DFT results

We ran r²SCAN+rVV10 on the reaction Si-O + HF → Si-F + H-O of one molecule with one Si-O bond in amorphous SiO2 of ordinary density, built by bond switching (at one 1.64 Å bond picked for a low transition state, with the attacked Si bonded to 4 O, and the leaving O to 2 Si at an angle of 129° to the bond, in the product) (remark: the glass is a bond-switching model) and found that its interatomic distance from the attacked Si center to the leaving-group O is 3.44 Å, its distance between the attacked Si and the F of the molecule is 1.60 Å, its separation of the migrating hydrogen from the molecule-derived fluorine is 1.96 Å and its distance between the leaving-group oxygen and the transferring hydrogen is 0.96 Å.